Simulation summary

With DFT-PBEsol, we obtain for Sn$_{4}$Ge$_{10}$SiC [P1, #1] ((001) in-plane biaxial strain of -0.75%) an average volume per atom of 23 Å³ per atom.
With PET-MAD-S 1.6 (machine-learned potential), we obtain for K2LiSb [Cmcm] a formation energy of -0.6 eV atom⁻¹.
With DFT-r2SCAN, we obtain for Na$_{2}$Sb$_{2}$SeS$_{3}$ [R$\bar{3}$m, #166] (remark: doubtful: the cell's symmetry or starting geometry may have kept it from a lower structure) a formation energy of -0.7 eV atom⁻¹.
Calculations on Ti2TaMoCu2 [#99] with HSE12s yield an average volume per atom of 15 Å³ per atom.
With DFT-r2SCAN, we obtain for ScGaO$_{3}$ [Pmn2$_{1}$, #31] an average electron effective mass of 1.57 m0.
Calculations on YFeC$_{2}$ [P4/nmm, #129] with DFT-HSE06 yield a density of electronic states g(E) within roughly 0.2 eV on either side of the Fermi level of 0.340 states/eV per atom, a spin polarization near E$_{F}$ of 4.24 % and a largest local spin magnetic moment μ$_{spin}$ of 2.199 Bohr magnetons.
Calculations on tetrataenite (FeNi) with r2SCAN-L yield a net spin moment of 1.7 μ_B/atom. As measured, Fe0.5Ni0.5 (alloy, Fm-3m) has a saturation moment per atom of 1.56 μB (single crystal, 300 K, disordered, volume magnetization).
With MACE-MPA-0 (machine-learned potential), we obtain for Sr$_{2}$LuNbO$_{6}$ [C2/m, #12] an isotropic shear modulus μ (Hill approximation) of 71.69 GPa, a Young's modulus (Voigt–Reuss–Hill average) of 183.1 GPa, a Hill-averaged Poisson ratio of 0.277, a polycrystalline longitudinal elastic wave velocity v$_{l}$ of 6.067 km/s, a shear sound speed (polycrystalline) of 3.371 km/s and a θ$_{D}$^el of 461.7 K.
With r2SCAN+D3(BJ), we obtain for In$_{2}$AlSe$_{4}$ [I$\bar{4}$, #82] (remark: doubtful: it includes the strain energy of another functional's geometry) a formation energy of -0.7 eV atom⁻¹.
Calculations on Sc$_{4}$PdPt$_{2}$Ga [R$\bar{3}$m, #166] with MACE-MPA-0 (machine-learned potential) yield an elastic stiffness coefficient c$_{44}$ of 35.10 GPa, a Hill-averaged Poisson ratio of 0.338, a polycrystalline longitudinal elastic wave velocity v$_{l}$ of 4.349 km/s, a shear sound speed (polycrystalline) of 2.154 km/s and a θ$_{D}$^el of 273.7 K.
Calculations on NbV2Sb [Ama2] with PET-MAD-S 1.6 (machine-learned potential) (remark: without LO-TO splitting) yield a top zone-centre optical mode of 263 cm-1.
With MACE-MPA-0 (machine-learned potential), we obtain for Co$_{2}$CrGaO$_{6}$ [R3, #146] ((0001) in-plane biaxial strain of +0.8%) an average volume per atom of 10 Å³ per atom.